HSE06 run on chalcopyrite AgGaS2 in I-42d (remark: doubtful: two programs disagree under PBEsol) finished: calculated energy band gap = 2.3 eV [observed: band gap = 2.64 eV (300 K, direct, absorption)]